ωB97M-V with measured sublimation enthalpies gives the reaction Rh(hfac)(CO)2(g) + CH3CH(CH3)OH(g) → Rh(s) + 1/2 Hhfac(g) + CH3C(CH3)O(g) + CHF3(g) + 1/4 C2H4(g) + 3 CO(g) (Hhfac: hexafluoroacetylacetone (enol), hfac: hexafluoroacetylacetonate) (remark: this method missed its lab check) a ΔH_298K for the reaction of 0.81 eV.
ωB97M(2) with measured sublimation enthalpies predicts that the reaction 3 MoO2I2(g) + 4 CO(g) → Mo(s) + 2 MoOI3(g) + 4 CO2(g) (remark: the same calculation in ωB97M-V missed its lab check) has a ΔH_298K for the reaction of -2.23 eV.
ωB97M-V with measured sublimation enthalpies and rev-vdW-DF2's formation energy of the solid predicts that the reaction Ta(CH3)3Cl2(g) + Si2Cl6(g) + 11/2 H2(g) → TaSi2(s) + 3 CH4(g) + 8 HCl(g) (remark: this method missed its lab check) has a ΔH_298K for the reaction of 1.85 eV.
ωB97M(2) with measured sublimation enthalpies and rev-vdW-DF2's formation energy of the solid gives the reaction 2 Ni(PF3)4(g) + SiH3N(CH3)2(g) → Ni2Si(s) + 8 PF3(g) + CH3NCH2(g) + 2 H2(g) (remark: the same calculation in ωB97M-V missed its lab check) a ΔH_298K for the reaction of 7.08 eV.
ωB97M(2) with measured sublimation enthalpies and rev-vdW-DF2's formation energy of the solid predicts that the reaction NiCp2(g) + 2 SiH3N(CH3)2(g) → NiSi2(s) + 2 CpH(g) + 2 HN(CH3)2(g) + H2(g) (remark: the same calculation in ωB97M-V missed its lab check) has a ΔH_298K for the reaction of -0.56 eV.
CCSD(T) with measured sublimation enthalpies and rev-vdW-DF2's formation energy of the solid gives the reaction Nb(CH3)3Cl2(g) + 3/2 Si2H6(g) → NbSi2(s) + SiCl2(g) + 3 H2(g) + 3 CH4(g) a ΔH_298K for the reaction of -4.17 eV.
CCSD(T) with measured sublimation enthalpies and rev-vdW-DF2's formation energy of the solid gives the reaction 3 IrCp(CO)2(g) + 5 SiH3CH3(g) → Ir3Si5(s) + 3 CpH(g) + 5/2 C2H4(g) + 6 CO(g) + 17/2 H2(g) a ΔH_298K for the reaction of 0.93 eV.
ωB97M-V with measured sublimation enthalpies predicts that the reaction Ir(CH2CHCHCH2)Cp(g) + 47/2 O3(g) → Ir(s) + 9 CO2(g) + 47/2 O2(g) + 11/2 H2O(g) (remark: this method missed its lab check) has a ΔH_298K for the reaction of -96.66 eV.
ωB97M-V with measured sublimation enthalpies predicts that the reaction Ru(dmpd)2(g) + 39 O3(g) → Ru(s) + 14 CO2(g) + 39 O2(g) + 11 H2O(g) (dmpd: 2,4-dimethylpentadienyl) (remark: this method missed its lab check) has a ΔH_298K for the reaction of -158.53 eV.
ωB97M(2) with measured sublimation enthalpies and rev-vdW-DF2's formation energy of the solid gives the reaction 3 Rh(CH2CHCH2)(CO)2(g) + 2 Si2H6(g) → Rh3Si4(s) + 3 CH3CHCH2(g) + 6 CO(g) + 9/2 H2(g) (remark: the same calculation in ωB97M-V missed its lab check) a ΔH_298K for the reaction of -5.49 eV.
ωB97M-V with measured sublimation enthalpies and rev-vdW-DF2's formation energy of the solid predicts that the reaction 11 Al(C2H5)3(g) + RuF5(g) → RuAl6(s) + 5 Al(C2H5)2F(g) + 23/2 C2H4(g) + 23/2 C2H6(g) (remark: this method missed its lab check) has a ΔH_298K for the reaction of -12.91 eV.
ωB97M(2) with measured sublimation enthalpies and rev-vdW-DF2's formation energy of the solid predicts that the reaction W((CH3)3CN)2(N(CH3)2)2(g) + 5 SiH2Cl2(g) → WSi2(s) + 2 CH3C(CH2)CH3(g) + 2 CH3NCH2(g) + 3 SiCl2(g) + 2 H2(g) + 4 HCl(g) + 2 NH3(g) (remark: the same calculation in ωB97M-V missed its lab check) has a ΔH_298K for the reaction of 9.18 eV.
ωB97M-V with measured sublimation enthalpies and rev-vdW-DF2's formation energy of the solid gives the reaction 4/3 AlH3(N(CH3)3)(g) + 1/2 [RhCl(CO)2]2(g) → RhAl(s) + 1/3 AlCl3(g) + 4/3 N(CH3)3(g) + 2 CO(g) + 2 H2(g) (remark: this method missed its lab check) a ΔH_298K for the reaction of -2.43 eV.
ωB97M(2) with measured sublimation enthalpies and rev-vdW-DF2's formation energy of the solid predicts that the reaction TiBr4(g) + 7/3 Al(CH3)2Cl(g) + 7/2 H2(g) → TiAl(s) + 4/3 AlBr3(g) + 14/3 CH4(g) + 7/3 HCl(g) (remark: the same calculation in ωB97M-V missed its lab check) has a ΔH_298K for the reaction of -0.49 eV.
ωB97M-V with measured sublimation enthalpies and rev-vdW-DF2's formation energy of the solid predicts that the reaction TiI4(g) + 4 SiH4(g) → TiSi2(s) + 2 SiI2(g) + 8 H2(g) (remark: this method missed its lab check) has a ΔH_298K for the reaction of 1.37 eV.
ωB97M(2) with measured sublimation enthalpies and rev-vdW-DF2's formation energy of the solid predicts that the reaction Mo(C6H6)2(g) + Si2Cl6(g) + 3 H2(g) → MoSi2(s) + 2 C6H6(g) + 6 HCl(g) (remark: the same calculation in ωB97M-V missed its lab check) has a ΔH_298K for the reaction of 1.49 eV.
ωB97M-V with measured sublimation enthalpies and rev-vdW-DF2's formation energy of the solid predicts that the reaction 13 Al(C2H5)3(g) + 3 TiF4(g) → Ti3Al(s) + 12 Al(C2H5)2F(g) + 15/2 C2H4(g) + 15/2 C2H6(g) (remark: this method missed its lab check) has a ΔH_298K for the reaction of -2.47 eV.
ωB97M(2) with measured sublimation enthalpies predicts that the reaction CoCp(CO)2(g) + 1/2 H2(g) → Co(s) + CpH(g) + 2 CO(g) (remark: the same calculation in ωB97M-V missed its lab check) has a ΔH_298K for the reaction of 2.96 eV.
CCSD(T) with measured sublimation enthalpies and rev-vdW-DF2's formation energy of the solid gives Pt(CH2CHCH2)2(g) + 1/2 Si2H6(g) → PtSi(s) + 2 CH3CHCH2(g) + 1/2 H2(g) a ΔH_298K for the reaction of -3.63 eV.
CCSD(T) with measured sublimation enthalpies and rev-vdW-DF2's formation energy of the solid gives the net reaction Ni(PF3)4(g) + SiH2I2(g) = NiSi(s) + 4PF3(g) + 2HI(g) a ΔH_298K for the reaction of 1.85 eV.